Computed values

BaSrIrO4 in Cmcm
functional: MS0
remark: doubtful: it includes the strain energy of another functional's geometry
ΔEf: -2.0 eV per atom

Al4AsSb3 in I-42m
functional: OFR2
ΔEf: -0.3 eV per atom

MgLuScB6 in P-6m2
functional: HSE06
ΔEf: -0.6 eV per atom

FePt8 in I4/mmm
functional: MACE-MPA-0 (machine-learned potential)
ΔEf: -0.1 eV per atom

Mo2Ru5 in R-3m
functional: PBEsol
ΔEf: 0.1 eV per atom

CuCoSi in P-62m
functional: SCAN+rVV10
remark: doubtful: it includes the strain energy of another functional's geometry
ΔEf: -0.2 eV per atom

Cu4ZnCdSi2S4Se4 in P1
functional: SCAN+rVV10
remark: doubtful: it includes the strain energy of another functional's geometry
ΔEf: -0.5 eV per atom

Y2Sc2GeBiTe2 in P2/m
functional: PET-MAD-S 1.6 (machine-learned potential)
ΔEf: -1.3 eV per atom